First-principles data

Ti$_2$CuGe$_4$ [Cmcm, orthorhombic], (061) surface / r²SCAN / surface energy per unit area: 1.32 J m-2
V$_5$C$_2$ [C2/c, monoclinic], (100) surface / r²SCAN / surface energy per unit area: 2.86 J m-2
TlLaTe$_2$ [R$\bar{3}$m, rhombohedral], (10$\bar{1}$7) surface / r2SCAN+rVV10 / surface energy per unit area: 0.41 J m-2
Ca$_3$Ga$_2$Hf$_2$SiO$_{12}$ [I4$_1$/acd, tetragonal], (110) surface / r²SCAN / surface energy per unit area: 1.86 J m-2